Simulation summary

According to HSE06, a nitrogen vacancy (V_N) in α-GaN (in its lowest form at each charge) (remark: not checked against measurements) has a variation in defect formation energy with Fermi level at the top of the valence band, charge state +3, isotropic volume change of -1.5% of 225 meV, a variation in defect formation energy with Fermi level at the top of the valence band, charge state +3, isotropic volume change of +1.5% of -227 meV, a ΔE_form (-2% biaxial strain, (001) plane, q = +3, E_F at VBM) of 654 meV, a ΔE_form (+2% biaxial strain, (001) plane, q = +3, E_F at VBM) of -307 meV, a strain-induced shift in formation energy for the lowest-energy defect orientation, uniaxial stress along [100], -1% strain, q = +3, E_F = E_VBM of 224 meV and a strain-induced shift in formation energy for the lowest-energy defect orientation, uniaxial stress along [100], +1% strain, q = +3, E_F = E_VBM of -13 meV. At the r2SCAN+rVV10 level, the etch step *PtF3 + *F → PtF4(g) (the Pt is an adatom, and takes F from the terrace) on Pt(111) + 8.4 F nm⁻² (terrace) (1.07 nm² cell) (remark: not checked against measurements; a higher saddle may lie on the way) shows an activation energy of the reverse reaction, measured from the adsorbed products of 0.76 eV. At the PBE0-D3(BJ)//ωB97X-D3(BJ) level, the gas-phase ion-pair formation e⁻ + GaClI2 → GaClI⁺ + I⁻ + e⁻ (remark: not checked against measurements) shows a thermochemical threshold E_th(0 K) of 7.62 eV. At the LDA level, monoclinic (P21/c) Hf0.5Zr0.5O2 with Al on 6.25% of the cation sites and compensating vacancies on 1.56% of the O sites (clamped to the polar phase's (001) plane at -3% biaxial strain, in its own lowest orientation, one quasi-random Hf15Zr15Al2O63 cell) (remark: not checked against measurements) shows a smallest pseudocubic lattice constant of 4.828 Å, an intermediate pseudocubic lattice parameter of 5.023 Å and a largest pseudocubic lattice parameter of 5.342 Å. At the HSE06 level, O vacancy decorated with 2 H atoms near the amorphous HfO₂/amorphous InGaZn₄O₇ interface (0.2 Å into the amorphous HfO2 from interface 1) (remark: one site in one model; the passivant doesn't stay bonded at the defect; the defect moves or rebonds away from this site) shows a net spin moment of the cell at charge +4 of 0.00 μ_B. At the PBEsol level, (Mg + Ta)-doped rutile TiO₂ (16-f.u. cell, Ti sites substituted with 1 Mg and 2 Ta) (lowest arrangement found, stress-free, space group Cm, the ideal rutile cell's axes a ≤ b, single domain at 0 K and fixed strain) (remark: the same calculation in r2SCAN+rVV10 missed its lab check; the rutile cell can't hold a distortion that may lower it; functionals disagree on how polar it is; seems to include a switch that may be irreversible; the cell is polar, so this may be a frozen ferroelectric's response; undoped rutile TiO2 comes out much too soft) shows a large-signal permittivity along c over ±1 MV/cm of 319, an induced polarization at 1 MV/cm in the stiffer direction along the c axis of 14.24 μC/cm², a stored energy density U for a 1 MV/cm field in the less polarizable sense of the c axis of 6.31 J/cm³, an induced polarization at 1 MV/cm in the softer direction along the c axis of 41.99 μC/cm² and a c-axis energy storage density (ESD) at 1 MV/cm for the softer polarity of 11.82 J/cm³. According to r2SCAN ΔSCF, a vacancy–silicon defect pair (V_As–Si_Ga) in zinc blende AsGa in No. 216 (charge 0, atom: As with 1 Si at 2.46 Å and 3 Ga at 2.46 to 2.47 Å, 2.5 Å from the defect) (remark: such values missed their lab check; one k-point can split like atoms by about 0.3 eV) has an As 3d core-level shift relative to the perfect crystal of 0.02 eV, an initial-state contribution to the As 3d core-level shift relative to the perfect crystal of 0.06 eV and a screening contribution to the As 3d binding-energy shift with respect to the pristine crystal of -0.04 eV. At the HSE06 level, a cadmium substitutional (Cd_C) in diamond (C) shows an emission bandwidth at 300 K for electron capture by a center of charge 0 of 0.25 eV. According to LC-ωPBE-D3(BJ)/SMD//B3LYP-D4 with no outer waters, the aqueous conversion of [Bi(C2O4)(H2O)6]⁺ (square antiprismatic, singlet, ligand bound by 2 carboxyl O) to [Bi(C2O4)(H2O)5]⁺ (pentagonal bipyramidal, singlet, ligand bound by 2 carboxyl O) (balanced by liquid water; ligand, in any protonation state: oxalate) (remark: not checked against measurements) has a change in standard Gibbs free energy at 25 °C of -7.6 kJ mol⁻¹. According to r2SCAN, an oxygen–oxygen defect pair (Oᵢ–O_N) in beta-N₄Si₃ (charge -1, Cs symmetry, atom: the defect's O with the shorter distance to its nearest Si, with 2 Si as neighbours) (remark: the structure may be metastable in r2SCAN) has an Einstein frequency along the stiffest axis (all other atoms fixed) of 819 cm⁻¹, a second-highest vibrational wavenumber from the single-atom partial Hessian (all other atoms frozen) of 445 cm⁻¹ and a lowest principal Einstein frequency of the atom with the rest of the lattice held fixed of 314 cm⁻¹. At the r2SCAN ΔSCF level, an O atom (neighbours Ga at 1.87 Å (which has 4 O), Zn at 1.97 Å (3 O), In at 2.17 Å (5 O), Zn at 2.34 Å (3 O); 2.69 Å from the defect) at interstitial H (charge -1; as H on metal; nearest metals Zn at 1.6 Å, Zn at 1.8 Å, Zn at 3.3 Å, Ga at 3.4 Å and Ga at 3.7 Å) in low-density amorphous structure of InGaZnO₄ at 5.24 grams per cubic centimetre (remark: not checked against measurements; a learned potential made the glass; usually not the lowest form at this charge; without the cell's charged background, about 0.2 eV higher per unit of positive charge) shows a XPS chemical shift ΔE_b of the O 1s level relative to its mean in the defect-free film of -0.41 eV. According to HSE06 on r2SCAN geometries, an In atom (bonded to 6 O; 3.69 Å from the defect) at an O vacancy (charge +2; the missing O was bonded to 1 In, 1 Ga and 1 Zn; nearest metals Zn at 2.0 Å, Ga at 2.5 Å, In at 2.5 Å, Zn at 3.2 Å and Ga at 3.6 Å) in amorphous phase of In-Ga-Zn-O with 4:2:3 cation stoichiometry (remark: such values missed their lab check, which had only other elements; a learned potential made the glass) has a QCC C_Q for In-115 of 235 MHz. At the PBE0-D3(BJ) level, the gas-phase reaction V(OEt)4 → VH(OEt)3 + MeCHO (remark: not checked against measurements) shows a H_TS − H_reactants at 298 K, single step of 202.2 kJ mol⁻¹ and an entropy of activation at 298 K and 1 bar (one step) of -8 J/(mol K). At the r2SCAN+rVV10 level, the reaction OH* + APTES → C9H22NO3Si* + H2O (APTES = (3-aminopropyl)triethoxysilane) on a-SiO₂ with an OH site density of 4.1 sites/nm² (1.45 nm² cell) (remark: one patch of a glass that a learned potential made; the slab has a lower form) shows a Si-N distance of the bond formed in the reaction, in the product geometry of 1.68 Å. At the harmonic transition-state theory on RPBE//rev-vdW-DF2 level, splitting of chemisorbed SiCl₂I₂ into adsorbed SiClI₂ and a chlorine adatom on Si-terminated NiSi₂(111) (remark: a lower path, on which other bonds change too, may exist; the reactant is unbound in this method, so this means little) shows a lg(k_fwd/s⁻¹) at 200 °C of 3.9, a lg(k_fwd/s⁻¹) at 300 °C of 5.6 and a lg(k_fwd/s⁻¹) at 400 °C of 6.8. At the ωB97M-V//r2SCAN+rVV10 level, tricarbonyl(2,3-dimethylbutadiene)ruthenium adsorbed on bare monoclinic WO3(001) (coverage 0.92 per nm², intact) (remark: not checked against measurements) shows an adsorption energy (negative if bound) of -1.03 eV. At the ωB97M-V//ωB97X-D3(BJ) level, the gas-phase dissociation AlH2(nPr)⁻ → AlH2⁻ + nPr (remark: not checked against measurements) shows a reaction energy for dissociation at 0 K of 2.37 eV. At the optB88-vdW//r2SCAN+rVV10 level, the reaction Ru(tmm)(CO)3 → Ru(tmm)(CO)3* (between the inhibitors; Ru(tmm)(CO)3 = tricarbonyl(trimethylenemethane)ruthenium) at a full inhibitor layer of (dimethylamino)trimethylsilane (bound by SiMe3(NMe2) → SiC5H14N* + ½ H2; 1.9 per nm²) on bare Ru(0001) slab (1.57 nm² cell) (remark: not checked against measurements; the inhibitors move aside, over an unknown barrier) shows a reaction energy with the products still adsorbed, referenced to the separated reactants of -1.55 eV. At the PBEsol + Landauer transport level, the (023) twin boundary in C54 TiSi₂ (with a the shortest axis and c the longest) (remark: the same calculation in r2SCAN missed its lab check on pure metals' clean boundaries) shows an area-normalized resistance of 2.05 fΩ m², a mean electron reflection probability of 55.1 % and an area-normalised Landauer conductance, G/A of 0.2684 ×10¹⁵ S/m². According to r2SCAN, cubic InP in No. 216 (under a constant hydrostatic pressure of 8 GPa, in tension along [111], other stresses relaxed, stress and strain counted from the hydrostatic state) has an effective elastic modulus of the slowest sound wave at tensile strain ε = 20% of 6.9 GPa. According to r2SCAN+rVV10, Mg-doped polar orthorhombic HfO₂ (Pca2₁) with Mg on 3.12% of cation sites and charge-compensating vacancies on 1.56% of O sites ((111) film at +1% biaxial strain, one quasi-random Hf31MgO63 cell, uniform polarization reversal with oxygen crossing the cation planes, through Pbcm) (remark: this method missed its lab check; real films switch at far lower fields) has an intrinsic coercive field from the maximum slope of the switching path, forward of 18.7 MV/cm and an intrinsic coercive field from the maximum slope of the switching path, backward of 17.3 MV/cm. According to r2SCAN, a Zn atom (bonded to 4 O and 1 H; to 4 O without the defect; 1.69 Å from the defect) at an O vacancy holding two H (charge 0; as two H on metals; the missing O was bonded to 2 In, 1 Ga and 1 Zn; nearest metals Zn at 1.9 Å, In at 2.2 Å, Ga at 2.3 Å, In at 2.6 Å and Zn at 3.1 Å) in amorphous In-Ga-Zn oxide (In:Ga:Zn = 2:1:2) (remark: not checked against measurements; a learned potential made the glass; includes a lasting rearrangement of the glass; with the core hole its sign may differ) has an initial-state chemical shift of the Zn 1s binding energy from its mean in the defect-free film of 0.46 eV and an initial-state contribution to the Zn 1s binding energy shift, referenced to the same atom with no defect present of 0.56 eV. According to B2GP-PLYP-D3(BJ)//ωB97X-D3(BJ), the reaction FeH₂(CO)(g) → FeH₂(g) + CO(g) (remark: not checked against measurements; a ground state's spin is unsure) has a ΔE_diss(0 K) of 0.31 eV. According to r2SCAN+rVV10, the reaction Hf-O + NH3 → Hf-NH2 + H-O of one molecule with one Hf-O bond in HfO₂ in the amorphous state (at one 2.04 Å bond picked as typical, with the attacked Hf bonded to 6 O, and the leaving O to 3 Hf at angles of 103° and 140° to the bond) (remark: a learned potential made the glass; other bonds change too; the attacked bond doesn't fully break; counted from a lower form of the glass) has a ZPE of the transition state minus that of the free gas and the empty glass of -0.01 eV and a zero-point energy correction to the reaction energy (relative to the free gas and the empty glass) of 0.12 eV. According to CCSD(T)//ωB97X-D3(BJ), the gas-phase ion-pair formation e⁻ + CrO2HEt → CrO2H⁻ + C2H5⁺ + e⁻ (remark: not checked against measurements; some of this molecule's thresholds have a large triples correction) has a thermochemical threshold E_th(0 K) of 7.95 eV. At the ωB97M-V//ωB97X-D3(BJ) level, gaseous CoH(chd) (name: (1,3-cyclohexadiene)hydridocobalt) (remark: spin-contaminated) shows a change in cation energy upon geometry optimization from the neutral structure (cation rearranges) of -0.96 eV. According to harmonic transition-state theory on r2SCAN+rVV10//rev-vdW-DF2, SiSiSi(ads) → Si₂(ads) + Si(ads) on the Ir(211) surface (remark: the same calculation in rev-vdW-DF2 missed its lab check on barriers; an adsorbate's atoms are at most weakly bonded to each other; the barrier may be too low, as DFT didn't follow the whole path) has a lg(k_fwd/s⁻¹) at 200 °C of 5.8, a lg(k_fwd/s⁻¹) at 300 °C of 7.1 and a lg(k_fwd/s⁻¹) at 400 °C of 7.9. At the rev-vdW-DF2 level, the elementary step SiH₂(CH₃)₂* + * → SiH₂CH₃* + CH₃* on Cu(111) (remark: not checked against measurements) shows a reaction energy at infinite separation of the adsorbed species of 0.49 eV. At the rev-vdW-DF2//r2SCAN+rVV10 level, BCl3 adsorbed on hydroxylated wurtzite ZnO(0001), with 5.6 bridging OH per nm² (coverage 0.92 per nm², reacted: split into BCl (on O) and 2 × Cl (on Zn), 2 B-Cl bonds opened) (remark: not checked against measurements; the slab has an unscreened polarization field; other products may be lower) shows a reactive adsorption energy from the gas (negative if exothermic) of -4.80 eV. According to ωB97M-V//ωB97X-D3(BJ), the gas-phase dissociative ionization e⁻ + GeCl3(dmae) → GeCl3 + dmae⁺ (rearranged) + 2 e⁻ (dmae: 2-dimethylaminoethoxo) (remark: not checked against measurements) has a thermochemical threshold E_th(0 K) of 8.61 eV. At the r2SCAN + T-matrix and Boltzmann transport level, an oxygen-for-nitrogen substitution (O_N) in cubic BN in No. 216 (charge +1, no free-carrier scattering, 1e20 defects/cm³) (remark: this method missed its lab check on dopants that give free carriers; the defect's scattering is probably a little low) shows a κ_ph at T = 200 K of 1320 W/mK, a κ_ph at T = 400 K of 474 W/mK and a κ_ph at T = 600 K of 346 W/mK. According to PBE0-D3(BJ), the gas-phase reaction BH2(OSiMe3) → BH + SiMe3(OH) (remark: not checked against measurements; the saddle lies below the separated products) has a H_TS − H_reactants at 298 K, single step of 451.4 kJ mol⁻¹ and an entropy of activation at 298 K and 1 bar (one step) of 13 J/(mol K).